DFT results

PET-OMat-S (machine-learned potential) predicts that the (1 1 0) surface plane of Ti₂HfCN₂ (#139) (8.8 Å thick film) has a surface energy of 1.07 J/m². MACE-MPA-0 (machine-learned potential) gives a neutral O-site vacancy (4-fold site) in hexagonal lanthanum(III) oxide (lanthanum-rich, 30 atoms/cell) a formation energy of 0.01 eV. r2SCAN+D3(BJ) predicts that I substituting for Se in SnSSe (P21/m) (1 in 8) has a lattice constant a of 6.262 Å, a lattice constant b of 3.758 Å, a lattice constant c of 6.537 Å, a mean distance from the doped site to its 3 nearest neighbours of 3.044 Å and a change in volume per atom of 3.734 %. GGA-PBEsol predicts that Zr₃Cu₃AuPb₂ (#189) has a density of states within about 0.4 eV of the Fermi level of 0.419 states/eV per atom. PBE+D3(BJ) gives an atomically thin sheet of alpha-bismuth triselenide (number of layers: 2) an electron affinity of 5.08 eV. vdW-DF-C09 predicts that an atomically thin sheet of GeBi₂Te₄ (#166) (number of layers: 2) has an ionization energy of 4.85 eV. r²SCAN predicts that ThTiB₄ (#65) has a density of states within about 0.4 eV of the Fermi level of 0.297 states/eV per atom. GGA-PBEsol gives the (0 0 1) surface plane of MnFe₂Co₂ (#71) (18.4 Å thick film) (remark: doubtful) a magnetic moment of 0.89 μB per atom. r²SCAN gives the (0 0 1) surface plane of CoWP (#62) (6.7 Å thick film) a work function of 4.26 eV. revPBE predicts that a sheet of Hf3ZrS8 (P-3m1) (2 layers) has a hole mass (harmonic mean over directions) of 0.265 m_e. RPBE predicts that the (110) surface of GeSiO4 (I41md) (8.6 Å film) has a calculated smallest direct gap of 2.397 eV. PBE+D3(BJ) predicts that an atomically thin sheet of Sn₂GeTe₆ (remark: doubtful: it includes the strain energy of another functional's geometry) has a formation energy of 0.08 eV per atom. r²SCAN gives CoFe (#187) a magnetic moment of 2.30 μB per atom. As measured, CoFe (Pm-3m) has a saturation moment per atom of 2.5 μB (0 K). rVV10 gives an atomically thin sheet of 2H-tungsten telluride (number of layers: 4) an electron affinity of 3.88 eV. PBE0@PBE gives the (0 1 0) surface plane of Zn₂SSe (#8) (7.8 Å thick film) a calculated band gap of 4.19 eV. GGA-PBE predicts that the (11-20) surface of CdHgAsI (R3m) (6.9 Å film) has a calculated smallest direct gap of 1.491 eV.